DFT results

the Ti-Nb-Mo-Al compound TiNbMoAl5 [P4/mmm, #123] was studied in PBEsol, where its density of states within about 0.2 eV of the Fermi energy equals 0.641 states/eV per atom, its Voigt–Reuss–Hill shear modulus equals 64.56 GPa, its E_Hill equals 167.1 GPa, its elastic stiffness constant C11 equals 184.3 GPa, its elastic stiffness constant C12 equals 146.9 GPa and its elastic stiffness constant C13 equals 87.68 GPa.
Within PBEsol, the calcium lanthanum selenide Ca2LaSe3 [Immm, #71] is found to have a density of states within about 0.2 eV of the Fermi energy of 0.333 states/eV per atom.
Within AM05, ordered Sn0.5Ge2.5Pb2 [R3m, #160] is found to have a density of states within about 0.2 eV of the Fermi energy of 0.143 states/eV per atom.
TiRuGa [Imma] was studied in r2SCAN-L, where its density of states within about 0.2 eV of the Fermi energy equals 1.114 states/eV per atom.
Within HSE06, the Ta-Pt compound TaPt8 [I4/mmm, #139] is found to have a density of states within about 0.2 eV of the Fermi energy of 0.652 states/eV per atom.
Within PBEsol+SOC, the In-Sn compound InSn [Pm-3m, #221] is found to have a density of states within about 0.2 eV of the Fermi energy of 0.546 states/eV per atom and a ⟨vF⟩ of 12.35 10⁵ m/s.
Heusler MnFe2Si was studied in r²SCAN, where its density of states within about 0.2 eV of the Fermi energy equals 0.912 states/eV per atom, its ⟨vF⟩ equals 1.554 10⁵ m/s, its spin polarization ratio near the Fermi energy equals 99.43 % and its highest spin moment of any atom equals 2.843 μB.
Within LDA, the Nb-Ag compound NbAg4 [I4/m, #87] ((001) biaxial strain, ε = -3%) is found to have a density of states within about 0.2 eV of the Fermi energy of 0.762 states/eV per atom, a strain energy of 13.10 meV atom⁻¹ and a direction-averaged in-plane stress σip (positive for tension) of -5.825 GPa.
Within PBEsol, YFe2SiP [I4mm, #107] is found to have a density of states within about 0.2 eV of the Fermi energy of 0.548 states/eV per atom, a Voigt–Reuss–Hill shear modulus of 113.7 GPa, an E_Hill of 278.3 GPa, an elastic stiffness constant C11 of 322.5 GPa, an elastic stiffness constant C12 of 108.8 GPa and an elastic stiffness constant C13 of 100.8 GPa.
the Ca-Ni-Zn compound CaNiZn [Imma, #74] (constrained to the CaNiAu lattice) was studied in r²SCAN, where its density of states within about 0.2 eV of the Fermi energy equals 0.644 states/eV per atom, its ħω_p (directional average) equals 4.539 eV and its direction-averaged ρλ equals 12.10 10⁻¹⁶ Ω m².
the Hf-Ti-Mo compound HfTi2Mo [Immm, #71] (constrained to the HfTi2Cr lattice) was studied in MS0, where its density of states within about 0.2 eV of the Fermi energy equals 1.025 states/eV per atom and its ⟨vF⟩ equals 3.374 10⁵ m/s.
wolfram [Pm-3n, #223] ((001) biaxial strain, ε = +1.5%) was studied in AM05, where its density of states within about 0.2 eV of the Fermi energy equals 0.312 states/eV per atom, its strain energy equals 15.36 meV atom⁻¹ and its direction-averaged in-plane stress σip (positive for tension) equals 10.28 GPa.